DFT results

Within r²SCAN, the (001) surface of MgCo4Sn6 (space group I-42m) (9.3 Å film) is found to have a specific surface energy of 1.1 J m-2.

Hg substituting for Zn in CdZnSi2P4 (space group I-4) (1 in 5) was studied in GGA-PBEsol, where its calculated largest Eg near the Fermi energy equals 1.287 eV and its calculated occupied-unoccupied gap equals 1.287 eV.

Au_{Pd} (site 2 of 4) in Pd₉AgBi₂ (space group P4/mmm) (1 in 18) was studied in HSE (remark: doubtful: it includes the strain energy of another functional's geometry), where its ΔE_sub equals 0.4 eV.

The (11-20) surface of ZrTa2WC4 (space group R3m) (7.9 Å film) was studied in r²SCAN, where its mean nearest-neighbor separation equals 2.103 Å, its film thickness measured between the outermost atomic centers equals 6.433 Å and its minimum nearest-neighbour distance equals 1.937 Å.

Within HISS, vanadium at the Ti position in TiWPt₂Si₄ (space group P4/mmm) (1 in 4) is found to have a mean density of states in a window of roughly ±0.4 eV centred on EF of 0.272 states/eV per atom, a spin polarisation near the Fermi level of -15.42 %, a total magnetization of the cell of 4.663 Bohr magnetons and a max. atomic spin moment ms of 2.314 Bohr magnetons.

The (110) surface of ZrCo2Al (space group Fm-3m) (8.5 Å film) was studied in LDA (remark: doubtful: it includes the strain energy of another functional's geometry), where its specific surface energy equals 2.2 J m-2.

ScRh₂Si (space group I4/mmm) was studied in PET-OMAD-S (machine-learned potential), where its B0 equals 193 GPa.

The (101̄0) surface of WRu₅ (space group P6̄2m) (16.3 Å film) was studied in r2SCAN+rVV10, where its specific surface energy equals 3.8 J m-2.

Within BEEF-vdW, the (110) surface of Cu2CdSiS2Se2 (space group Fmm2) (8.3 Å film) is found to have a calculated band gap of 0.4 eV.

Within vdW-DF3-opt1, the (112̄0) surface of CdZn₃Se₂Te₂ (space group R3m) (10.5 Å film) is found to have an IP of 5.5 eV.

A nanosheet of Ag₂WSe₄ was studied in BEEF-vdW, where its CBM depth below vacuum equals 4.2 eV.

The (001) surface of Fe3Pt2Pd (space group P2/m) (6.5 Å film) was studied in PBEsol+SOC, where its mean density of states in a window of roughly ±0.2 eV centred on EF equals 0.934 states/eV per atom, its max. atomic spin moment ms equals 2.992 Bohr magnetons and its largest absolute orbital contribution to an atom's magnetic moment equals 0.110 Bohr magnetons.